{"formula": "orthorhombic VNbN2", "sg": "Pmm2, No. 25", "xc": "r²SCAN+SOC", "volume [Å³ per atom]": 9.7}
{"formula": "MgAl2SnO6", "sg": "R3", "case": "+1% biaxial strain in the (0001) plane", "xc": "DFT (LDA)", "volume [Å³ per atom]": 9.6}
{"formula": "orthorhombic ZnSiSbAs", "sg": "I2_12_12_1, No. 24", "xc": "PET-MAD-S 1.6 (machine-learned potential)", "volume [Å³ per atom]": 24.4}
{"formula": "Ta2PtAl3", "sg": "R-3m", "xc": "HSEsol", "volume [Å³ per atom]": 15.2}